CrCoAl5 (space group P4/mmm) by DFT (PBEsol) → electronic density of states near the Fermi level (within about 0.4 eV) 0.475 states/eV per atom, spin polarisation in the vicinity of the Fermi level 11.77 %, largest single-site spin moment (m_max) 2.380 Bohr magnetons
Ti5Pd3 (space group P4/mmm), (110) surface, 8.2 Å film by r2SCAN meta-GGA → specific surface energy 2.0 J/m²
La3NiIn5 (space group P31m), substitutional thallium on the indium site (Tl_In) (9-fold site), 1 in 15 by r2SCAN+SOC → electronic density of states near the Fermi level (within about 0.4 eV) 0.504 states/eV per atom
ZrP2S6 (space group P4_2/m), substitutional lead on the phosphorus site (Pb_P), 1 in 8 by DFT-LDA → total magnetization of the cell 1 Bohr magnetons, largest single-site spin moment (m_max) 0.340 Bohr magnetons
Cs3BiTe3 (space group R3m) by r2SCAN meta-GGA → me* 0.47 mₑ
Ta3ZnC2 (space group P6_3/mmc), substitutional nitrogen on the carbon site (N_C), 1 in 16 by TM → electronic density of states near the Fermi level (within about 0.4 eV) 0.409 states/eV per atom
MgCd2HgSe4 (space group I-42m) by DFT (PBEsol) → C33 62.89 GPa, C44 21.82 GPa, VRH Poisson's ratio 0.366, longitudinal wave velocity of the polycrystalline aggregate 3.515 km s⁻¹, S-wave velocity of the polycrystalline material 1.614 km s⁻¹, Debye characteristic temperature from elastic data 178.6 K
Al4As3P (space group Pm-3m) by rSCAN → ΔHf -0.3 eV per atom
Hf4NiPd7Sn4 (space group P-43m) by r2SCAN meta-GGA → electronic density of states near the Fermi level (within about 0.4 eV) 0.388 states/eV per atom
Hf2SnS4Se2 (space group Cm), neutral hafnium vacancy defect (v_Hf) (site 1 of 2), 27-atom cell, from the pure elements by r2SCAN+D3(BJ) → E_form 8.3 eV
AlInGa2PSb3 (space group Pm) by MACE-MPA-0 (machine-learned potential) → bulk modulus B0 49 GPa
Rh3Pt5 (space group I4/mmm) by N12 → electronic density of states near the Fermi level (within about 0.4 eV) 1.662 states/eV per atom
TiFe3Al2 (space group P4/mmm), neutral Al-on-Ti antisite, 24-atom cell, from the pure elements by SevenNet-0 (machine-learned potential) → E_form 0.3 eV
tetragonal silicon disulfide, substitutional copper on the silicon site (Cu_Si), 1 in 8 by SCAN → total magnetization of the cell 1 Bohr magnetons, largest single-site spin moment (m_max) 0.159 Bohr magnetons
In2Al3GaTe5Se (space group Cm) by PET-OMAD-S+D3(BJ) (machine-learned potential) → ΔHf -0.3 eV per atom
VMnCoSi (space group F-43m) by optPBE-vdW → electronic density of states near the Fermi level (within about 0.2 eV) 0.855 states/eV per atom, ⟨vF⟩ 1.827 10⁵ m/s, spin polarisation in the vicinity of the Fermi level 80.05 %, largest single-site spin moment (m_max) 0.624 Bohr magnetons